r2SCAN predicts that Mg2RhGe (space group P63/mmc) has a principal component of the electric field gradient at the germanium site of 16.9 ×10²¹ V/m², an electric field gradient asymmetry η at the germanium nucleus of 0.00, an absolute value of the nuclear quadrupole coupling constant of germanium of 80.3 MHz and a highest zero-field quadrupole resonance frequency of the Ge nuclei of 13.4 MHz.
r2SCAN gives tetragonal FePt3 (space group No. 139) a maximum ρλ over the transport axes of 11.9 ×10⁻¹⁶ Ω m² and a current spin polarisation P of 24 %.
HSE06 predicts that cubic Rb2KWF6 (space group No. 225) has a magnitude of the largest W magnetic moment within atomic spheres of 1.48 μB.
r2SCAN predicts that orthorhombic Ti5Si4 (space group No. 62) has an elastic modulus c44 of 114 GPa, an elastic modulus c55 of 101 GPa and an elastic modulus c66 of 80.6 GPa.
r2SCAN gives monoclinic Cm5Nb2O12 (space group No. 12) a V/N of 14.6 A^3/atom.
r2SCAN gives monoclinic Bi2CuSbO6 (space group No. 14) an electron effective mass m* of 0.90 m_e.
r2SCAN predicts that orthorhombic V2IrGa (space group No. 71) has a formation energy of -0.45 eV per atom.
r2SCAN predicts that orthorhombic TlCdScF6 (space group No. 74) has a formation energy of -3.11 eV per atom.
r2SCAN+rVV10 predicts that orthorhombic CeAm2P3 (space group No. 71) has a net magnetization of 1.05 T and an electron spin polarisation at εF of 100 %.
r2SCAN+rVV10 shifted to the HSE06 gap gives trigonal BaCa2Te3 (space group No. 164) a long-wavelength limit of the optical refractive index n∞ of 2.41, an electronic part of the relative permittivity (εel) of 5.80, a real refractive index (589 nm) of 2.60, a birefringence in the long-wavelength limit of 0.017, a birefringence Δn at 589 nm of 0.030 and an optical absorption edge at 1 μm⁻¹ (direct transitions only) of 3.00 eV.
r2SCAN gives tetragonal Y2Ir3CuSi4 (space group No. 115) an ε′(633 nm) of -8.1 and an imaginary relative permittivity (2nk) at 633 nm of 11.
r2SCAN predicts that tetragonal Ti2MnIr (space group No. 123) has a principal component of the electric field gradient at the titanium site of 0.15 ×10²¹ V/m², an electric field gradient asymmetry η at the titanium nucleus of 0.34, an absolute value of the nuclear quadrupole coupling constant of titanium of 0.896 MHz, a highest zero-field quadrupole resonance frequency of the Ti nuclei of 0.190 MHz, a principal component of the electric field gradient at the manganese site of -3.83 ×10²¹ V/m² and an electric field gradient asymmetry η at the manganese nucleus of 0.00.
r2SCAN+rVV10 predicts that monoclinic Tl2AcPuS4 (space group No. 10) has a μ_Pu of 4.75 μB.
r2SCAN predicts that monoclinic Li2Rh2US6 (space group No. 12) has a V/N of 18.4 A^3/atom.
r2SCAN gives Ba2Mg6PdZn (space group Fm-3m) a Ba 5p PDOS per atom integrated over occupied states of 6.0, a band center ε_5p − EF of occupied Ba states of -14.18 eV, a Pd 4d PDOS per atom integrated over occupied states of 9.8, a band center ε_4d − EF of occupied Pd states of -3.46 eV, a Zn 3d PDOS per atom integrated over occupied states of 10 and a band center ε_3d − EF of occupied Zn states of -7.50 eV.
HSE06 predicts that monoclinic CdWF6 (space group No. 12) has a calculated minimum direct band gap of 2.12 eV.
r2SCAN predicts that tetragonal LiPN2 (space group No. 96) has an electron effective mass m* of 0.67 m_e.
HSE06 gives Rb4Sb2S5 (space group Cm) a calculated band gap of 3.01 eV.
r2SCAN gives monoclinic ZnSnF4 (space group No. 15) an avg. Bader vol. (Zn) of 8.9 Å^3, an avg. Bader vol. (Sn) of 19.9 Å^3 and an avg. Bader vol. (F) of 13.9 Å^3.
r2SCAN+rVV10 gives monoclinic KLiNpBr5 (space group No. 15) a net magnetization of 0.17 T.
r2SCAN predicts that Ca4FeN4 (space group Ibca) has a Fe–N nearest-neighbor distance of 1.70 Å and a Ca–N nearest-neighbor distance of 2.42 Å.
r2SCAN predicts that Ca3Ni4Al4 (space group I-43m) has an elastic modulus c11 of 130 GPa, an elastic modulus c12 of 57.1 GPa and an elastic modulus c44 of 43.2 GPa.
r2SCAN predicts that orthorhombic Sc3RuGa2AlGe2 (space group No. 38) has a principal component of the electric field gradient at the ruthenium site of 2.08 ×10²¹ V/m², an electric field gradient asymmetry η at the ruthenium nucleus of 0.94, an absolute value of the nuclear quadrupole coupling constant of ruthenium of 23.1 MHz, a highest zero-field quadrupole resonance frequency of the Ru nuclei of 6.17 MHz, a principal component of the electric field gradient at the gallium site of -10.3 ×10²¹ V/m² and an electric field gradient asymmetry η at the gallium nucleus of 0.46.
r2SCAN+U+rVV10 predicts that monoclinic MnIBr2 (space group No. 8) has an avg. Bader vol. (Mn) of 11.4 Å^3, an avg. Bader vol. (I) of 40.2 Å^3 and an avg. Bader vol. (Br) of 34.4 Å^3.